HSE06 hybrid DFT run on MgCuSn2Sb4 (I-4) finished: calculated band gap = 0.00 eV